Simulation summary

r2SCAN run on cubic Sc2O3 (space group Ia-3), Zr on Sc's site, charge +1, on the Sc site with 6 O at 2.08 to 2.16 Å (remark: such values missed their lab check, which had only other elements) finished: initial-state Sc 2p binding-energy shift from the perfect crystal (mean over 6 atoms 3.3 Å from the defect's centre) = 0.29 eV, initial-state Sc 2p binding-energy shift from the perfect crystal (one atom 3.8 Å from the defect's centre) = 0.23 eV